crystal	symmetry	case	functional	remark	substitution energy [eV]
V4AgTe8	I-4m2	Se substituting for Te (4-fold site), 1 in 16	PBEsol	-	-0.3
CdHg₆SeTe₆	Imm2, orthorhombic	mercury-site indium (site 1 of 3), sublattice concentration 1/12	r2SCAN+SOC	doubtful: it includes the strain energy of another functional's geometry	0.0
KBiSeTe	R3m	Sb substituting for Se, 1 in 7	r2SCAN	-	2.3
AsCNbTa	P3̄m1, trigonal	arsenic-site silicon, sublattice concentration 1/8	HSE06	-	0.6
La4Ag3Sn	I4/mmm	Bi substituting for Sn, 1 in 4	PBEsol	-	-0.1
Zr2CuAl5	Pbam	Hf substituting for Zr, 1 in 8	r2SCAN	-	0.3
rutile O₂V	P4₂/mnm, tetragonal	vanadium-site phosphorus, sublattice concentration 1/8	PBEsol	-	1.5
Ag₁₂Ga₃Sn	P4/mmm, tetragonal	gallium-site lead (site 2 of 2), sublattice concentration 1/6	optB86b-vdW	doubtful: it includes the strain energy of another functional's geometry	0.6
chalcopyrite AgGaSe2	I-42d	Ti substituting for Ga, 1 in 8	HSE06	-	-1.0
AuPd₁₂Sn₃	P4/mmm, tetragonal	palladium-site cobalt (site 2 of 5), sublattice concentration 1/24	PET-OMat-S (machine-learned potential)	-	1.2
FrRbSb₃	Fmmm, orthorhombic	antimony-site tin (site 1 of 2), sublattice concentration 1/18	AM05	doubtful: it includes the strain energy of another functional's geometry	0.4
LaIr4Se8	R-3m	Br substituting for Se (site 1 of 2), 1 in 16	MS-PBEl	doubtful: it includes the strain energy of another functional's geometry	-0.1
Ir2Ni5Ga	Fmmm	Ge substituting for Ga, 1 in 4	r2SCAN	-	0.3
Hf4ZnGaN2	P-6m2	Co substituting for Zn, 1 in 4	r2SCAN	doubtful	1.1
Ca₂CoO₇Si₂	P4̄2₁m, tetragonal	calcium-site sodium, sublattice concentration 1/8	r2SCAN	-	3.2
IrNi₂Rh	I4̄m2, tetragonal	rhodium-site palladium, sublattice concentration 1/9	PBEsol	-	0.5